| Formula | Space group | System | Functional | Remark | Result |
|---|---|---|---|---|---|
| Ni2Cu3Al2In3 | Cm | - | r²SCAN | - | density of states within about 0.4 eV of the Fermi level 0.307 states/eV per atom; energy of mixing from Ni2Cu3Al5 and Ni2Cu3In5 in the Cm structure 29.19 meV/atom |
| Ti₂MnTe₆ | - | neutral Te vacancy (next to 1 Mn and 2 Ti) in a sheet, 27-atom cell | GGA-PBEsol | - | work function 4.70 eV |
| KIrS₂ (112̄0) | R3̄m, no. 166 | 9.3 Å film | r²SCAN | - | calculated smallest direct gap 0.594 eV |
| Hf₂SnS₆ | P3̄1m, no. 162 | 2D slab, 1 layer | r2SCAN+D3(BJ) | - | formation energy -1.33 eV per atom |
| SrLaAuIn | F4̄3m, no. 216 | neutral La on the In site, 32-atom cell | optB88-vdW | - | density of states within about 0.4 eV of the Fermi level 0.757 states/eV per atom |
| MgPt₇ | Fm3̄m, no. 225 | Pt-site Pd (next to 12 Pt), 1 in 28 | GGA-PBEsol | - | substitution energy 0.05 eV |
| Cu₃O | P3̄1m, no. 162 | - | HSE | - | calculated band gap 0.00 eV |
| Hf₂Zr₂Ti₃N₇ | R3m, no. 160 | - | HISS | - | density of states within about 0.4 eV of the Fermi level 0.292 states/eV per atom |
| NaYP₂S₆ | P1̄, no. 2 | - | r2SCAN50 | - | calculated widest gap near the Fermi level 6.163 eV; calculated gap between filled and empty levels 6.163 eV |
| ZnGeN₂ | R3m, no. 160 | neutral Ge vacancy, 28-atom cell, from the pure elements | PBEsol+D3 | doubtful: it includes the strain energy of another functional's geometry | formation energy 5.30 eV |
| ordered CaMg₁.₅Zn₀.₅ (101̄0) | P6₃/mmc, no. 194 | 10.6 Å film | r²SCAN | - | surface energy 0.74 J/m² |
| sodalite-type Ca₄Al₆O₁₃ | - | Ca-site Y, 1 in 8 | HSE | doubtful | net spin moment of the cell 0.000 μB; largest spin moment on one atom 0.000 μB |
| Y₂ScGa₃O₉ | P6₃, no. 173 | - | GGA-PBEsol | - | volume 11.7 Å³ per atom |
| Fr₃FeF₆ | Fm3̄m, no. 225 | - | HSE | - | formation energy -2.78 eV per atom |
| In₅GaP₆ | P1, no. 1 | P-site Si (site 2 of 3), 1 in 18 | GGA-PBEsol | - | substitution energy 1.62 eV |
| EuTiO₃Cl (100) | C2/m, no. 12 | 9.3 Å film | r²SCAN | - | ionization potential 6.03 eV |